Simulation summary

crystal	symmetry	system	theory	result
hexagonal perovskite barium nickelate	-	Pt_Ni, 1-in-6 replacement	DD-RSH-CAM	calculated largest energy gap near the Fermi level 3.868 eV; calculated electronic gap between occupied and empty levels 3.868 eV
SrPdNiGa5	Imm2	(010) surface, 10.7 Å thick	HSE	calculated bandgap 0.00 eV
monoclinic tungsten diphosphide	-	Cd_W, 1-in-12 replacement	PET-MAD-S 1.6 (machine-learned potential)	substitutional energy 2.91 eV
Cs2Li4AsSb	Pmm2	Pt_Li (next to 1 As, 3 Li and 2 Sb), 1-in-16 replacement	HSE	calculated electronic gap between occupied and empty levels 0.304 eV; largest single-site spin moment (m_max) 0.292 μ_B
NbW3S5Te3	P3m1	P_S (site 3 of 5), 1-in-15 replacement	HSE06+D3(BJ)	substitutional energy 1.48 eV
InAl3P2As2	P3m1	Al_In^0, calculated in a cell of 72 atoms	LDA	calculated largest energy gap near the Fermi level 1.448 eV; calculated electronic gap between occupied and empty levels 1.448 eV
Pt5PdCu6	P2/m	Co_Pt (next to 8 Cu and 4 Pt), 1-in-10 replacement	GGA-PBEsol	substitutional energy 0.74 eV
tungsten ditelluride (WTe2)	P-6m2	atomically thin sheet, number of layers: 1	vdW-DF-cx	CBM effective mass 0.33 m0
SbAs3Te6	P21/m	-	LDA	calculated largest energy gap near the Fermi level 0.302 eV; calculated electronic gap between occupied and empty levels 0.302 eV
Ba5AgZn4	P4/mmm	-	r²SCAN+SOC	average DOS within approximately ±0.2 eV of the Fermi level 0.860 states/eV per atom
SnGeSe3	P-31m	sheet, 2 layers	HSE	calculated bandgap 0.00 eV
FrLiMgTe2	I-4m2	(100) surface, 13.9 Å thick	HISS	calculated bandgap 2.83 eV
HfRh4Ga3	P4/mmm	Zn substituting for Ga (site 2 of 3), 1 in 12	SOGGA	average DOS within approximately ±0.4 eV of the Fermi level 0.350 states/eV per atom
NbRh2Zn	I4/mmm	V_Rh^0, calculated in a cell of 32 atoms	HSE	average DOS within approximately ±0.4 eV of the Fermi level 0.353 states/eV per atom
Ti4NbMoSi2	Pm	-	PET-MAD-S 1.6 (machine-learned potential)	formation energy -0.51 eV/atom
tetragonal strontium molybdate	-	Sn_Mo, 1-in-4 replacement	GGA-PBEsol	cell spin magnetic moment 2 μ_B; largest single-site spin moment (m_max) 0.303 μ_B